{"compound": "Au2Mg4Zn", "space_group": "R-3m, rhombohedral", "system": "neutral missing gold atom, calculated in a cell of 28 atoms", "method": "r2SCAN+D3(BJ)", "density of states within about 0.4 eV of the Fermi energy [states/eV per atom]": 0.307}
{"compound": "AgPSr", "space_group": "P6_3/mmc, hexagonal", "system": "(11-20) surface, 8.7 Å thin film", "method": "r2SCAN+D4+SOC", "remark": "doubtful: it includes the strain energy of another functional's geometry", "surface energy σ [J/m2]": 1.05}
{"compound": "ordered GaTe0.5Se0.5", "space_group": "C2/m, monoclinic", "system": "freestanding sheet, 3-layer stack", "method": "HSE06+D3(BJ)", "remark": "doubtful", "effective mass of electrons [m0]": 0.21}
{"compound": "GaGe3Ir4Y2", "space_group": "P-4m2, tetragonal", "system": "neutral missing yttrium atom, 30-atom supercell, referenced to the pure elements", "method": "PBEsol", "energy of formation [eV]": 4.37}
{"compound": "ordered CaPd2Sn0.5Si1.5", "space_group": "P-4m2, tetragonal", "system": "aluminum at the silicon position (5-fold site), 1 in every 12 substituted", "method": "PBEsol", "density of states within about 0.4 eV of the Fermi energy [states/eV per atom]": 0.477}
{"compound": "S4Sb6Te5", "space_group": "C2/m, monoclinic", "system": "freestanding sheet, 1-layer", "method": "HSE06+D3", "average nearest-neighbour interatomic distance [Å]": 2.736, "distance between the outermost atomic planes [Å]": 7.770, "a [Å]": 4.088, "lattice parameter b [Å]": 21.10}
{"compound": "Au4Ga3La2Si", "space_group": "C222, orthorhombic", "system": "cadmium at the gold position (site 1 of 3), 1 in every 12 substituted", "method": "HSE06", "substitutional energy [eV]": 0.49}
{"compound": "CuHfPd", "space_group": "I4mm, tetragonal", "system": "(110) surface, 9.5 Å thin film", "method": "LDA", "density of states within about 0.2 eV of the Fermi energy [states/eV per atom]": 0.498}